First-principles data

Q: What does HISS give for the Ti_Hf-N_i associate in m-hafnium(IV) oxide (total magnetic moment 1 μB for q = 0 and 0 μB for q = -1) (remark: one charge is never the lowest (negative U); such values missed their lab check)?
A: The vertical emission energy if radiative (electron capture at charge 0) is 1.79 eV and the vertical photoionization energy (electron release from charge -1) is 5.04 eV.